Computed values

## reaction chd* → cyclo[CH2CHCHCHCHCH]* + H* on Mo(110) precovered with 1.7 PhEt per nm², 1.75 nm² cell, PhEt: ethylbenzene, chd: 1,3-cyclohexadiene
harmonic transition-state theory on optB88-vdW//rev-vdW-DF2 results
remark: the same calculation in rev-vdW-DF2 missed its lab check on clean surfaces' barriers; the layer rearranges into a higher form than its reference, and a lower one may exist; the search may have missed a lower arrangement of the layer; may be too fast, as any rise to the separated fragments isn't counted
decadic logarithm of the forward rate coefficient in s⁻¹ at 200 °C: 10.9
decadic logarithm of the forward rate coefficient in s⁻¹ at 300 °C: 11.4
decadic logarithm of the forward rate coefficient in s⁻¹ at 400 °C: 11.7

## otherwise H-saturated Si(110) surface, band of the Si-H stretch of SiH3 bonded to Si (2 modes per cell) at the reacting site after the step Si2H6(g) → Si2H5* + H* (at two bonded surface atoms (bare Si and bare Ge)), 1.3 nm² cell
r2SCAN+rVV10 results
remark: the product may have lower forms
intensity-weighted band centre (harmonic): 2207 cm^-1
anharmonic vibrational frequency in the Morse approximation: 2130 cm^-1
harmonic frequency with H replaced by D: 1583 cm^-1

## a 5-atom Nb cluster on bare TaC(100), unreacted with the surface
RPBE results
remark: the same calculation in r2SCAN+rVV10 missed its lab check
energy of the non-flat (heaped or upright) geometry referenced to the flat-lying geometry: -0.15 eV

## amorphous InGaZnO4, reaction Zn-O + CH3OH → Zn-OCH3 + H-O of one molecule with one Zn-O bond, at one 1.97 Å bond picked for a low transition state, with the attacked Zn bonded to 4 O, and the leaving O to 2 Zn and 2 In at angles of 84°, 113° and 166° to the bond
PBE0-D3(BJ) on r2SCAN+rVV10 geometries results
remark: barely checked against measurements; a learned potential made the glass; other bonds change too; probably about 0.2 eV too low, to judge by coupled cluster on molecules; the search is unsure in glasses with a metal; the highest of 2 saddles; includes the molecule's move from another atom, where it may react more easily; a higher saddle may lie on the way
activation energy relative to the molecule's lowest-energy state next to the bond: 0.02 eV

## rutile TiO$_2$ codoped with 1 In_Ti and 1 Cl_O per 16 f.u., lowest arrangement found, stress-free, space group Cm, the ideal rutile cell's axes a ≤ b, single domain at 0 K and fixed strain
DFT (LDA) results
remark: the same calculation in r2SCAN+rVV10 missed its lab check; the rutile cell can't hold a distortion that may lower it; a very soft mode makes the permittivity uncertain along one axis; the cell is polar, so this may be a frozen ferroelectric's response; undoped rutile TiO2 comes out much too soft
mean static relative permittivity: 186
static ε$_r$ (E ∥ a): 84.1
static dielectric constant along b: 84.3
static dielectric tensor component ε$_{cc}$: 388

## F-terminated m-HfO$_2$(-111) (18.3 F nm⁻²), surface F atom (bonded to 2 Hf; 1.4 Å below the adsorbate-free surface's top heavy atom) beside intact adsorbed Hf(NEtMe)4, coverage 0.76 per nm²
r2SCAN ΔSCF on r2SCAN+rVV10 geometries results
remark: its lab check passed, but had no case like this; the surface is metastable, as it has a lower form; a bond of the surface opens
BE(F 1s) relative to E$_{vac}$ of the surface prior to adsorption (single-line experimental calibration): 692.96 eV

## α-quartz SiO2(0001) with 9.7 geminal silanols per nm², etch step (*O)SiF3 + H(g) → *OH + SiF3(g) (H• breaking the last Si-O back bond, from the O side; once the site has reacted with 1 HF), 1.44 nm² cell
r2SCAN+rVV10 results
E$_{HOMO}$ − E$_{vac}$ of the slab before reaction: -8.18 eV
slab conduction band minimum (CBM) including surface states, relative to vacuum, before reaction: -1.92 eV
slab HOMO energy vs. vacuum after reaction, with any gas-phase product removed: -8.14 eV
vacuum-referenced energy of the slab's lowest unoccupied state after reaction and desorption of any volatile product: -1.88 eV

## monoclinic Hf$_{0.5}$Zr$_{0.5}$O$_2$ (P21/c) alloyed with Ba and W at 3.12% and 3.12% of the metal sites, respectively, stress-free, one quasi-random Hf15Zr15BaWO64 cell
r2SCAN+rVV10 results
remark: not checked against measurements
average high-frequency dielectric constant ε$_∞$: 4.84

## iron cluster (n = 6) on a bare TiC(100) substrate, unreacted with the surface
RPBE results
remark: the same calculation in r2SCAN+rVV10 missed its lab check; its magnetic state differs between methods
energy of the non-flat (heaped or upright) geometry referenced to the flat-lying geometry: 0.10 eV

## Ru (space group P63/mmc), cleavage through a sheet of V on Ru sites in the (0001) plane, 3.95 V per nm² or 1 per 4 primitive cells of the plane, neutral cell, cut between atomic planes 2.13 Å apart
DFT (r2SCAN) results
remark: not checked against measurements; r2SCAN probably overstates the clean faces' magnetism
W$_{sep}$(with V) − W$_{sep}$(pure) per V atom for rigid cleavage: 0.09 eV
critical cleavage stress σ$_c$ for rigid separation: 39.7 GPa
peak traction change Δσ$_{max}$/σ$_{max}$,0 relative to the pure crystal: 0.3 %

## Y at the coincidence interface of Cu(111) with N-terminated TiN(111), one solute atom per 0.66 nm², matched at 4:3 surface cells, rotated by 30°, TiN strained by -2.4% and -2.4%
RPBE results
remark: the same calculation in r2SCAN missed its lab check; an idealized interface, with no sites tried inside the TiN; may depend strongly on the coverage; the two sides sheared, so it depends on the coverage
change in ideal work of separation per segregant atom, Rice-Wang thermodynamic model, segregant on the TiN fracture surface (negative if embrittling): -1.99 eV

## 4H-carborundum, Al$_{Si}$-Va$_{C}$ associate, 4H polytype, charge -1, Cs symmetry, local vibrational mode: the only one, mostly of atoms other than the defect's Al, in a phonon gap
DFT (r2SCAN) results
remark: its lab check passed, but had no case like this; the ground state's spin is unsure
ω$_{harm}$: 690 cm^-1